Calculated properties

DFT (PBEsol) run on ordered Zn0.5Cd0.5Te [Pmc2_1] finished: ΔH_mix relative to CdTe (P63mc) and ZnTe (P63mc) = 6.813 meV atom⁻¹